r2SCAN meta-GGA gives a Ge substitutional on Si (6-fold site) in zirconium nickel silicide (Zr2Ni12Si7) (space group P-3) (substitution level 1/14) a substitution energy of 0.42 eV.
r2SCAN+rVV10 predicts that the Ir-Rh compound IrRh4 (space group R-3m) has a D(E) averaged from about 0.4 eV below to about 0.4 eV above EF of 1.224 states/eV per atom.
r2SCAN+SOC predicts that the (001) surface of SrPt2Zn4 (space group P42/mnm) (10.3 Å film) (remark: doubtful: it includes the strain energy of another functional's geometry) has an E_surf of 1.20 J m⁻².
GGA-PBEsol gives Ru substituting for Ge in D019 Fe3Ge (space group P63/mmc) (1 in 6) (remark: doubtful) a D(E) averaged from about 0.4 eV below to about 0.4 eV above EF of 1.056 states/eV per atom, a spin polarization around the Fermi energy of -2.12 %, a total spin moment per cell of 32.89 μ_B and a maximum local spin moment of 2.062 μ_B.
GGA-PBEsol predicts that the Zr-Ni-Cu compound Zr4NiCu (space group I422) has an atomic volume of 18.0 Å^3/atom.
MACE-MPA-0 (machine-learned potential) gives the Sc-Hf compound Sc3Hf (space group Pmmn) an atomic volume of 23.2 Å^3/atom.
BEEF-vdW predicts that the Ir-Co-Ni-Pt compound Ir2Co8NiPt (space group C2) has a theoretical VBM–CBM gap of 0.00 eV.
HSE06 hybrid DFT predicts that Ga substituting for Sn (site 1 of 2) in Ni6AuIn3Sn2 (space group Pmm2) (1 in 4) has a substitution energy of 0.00 eV.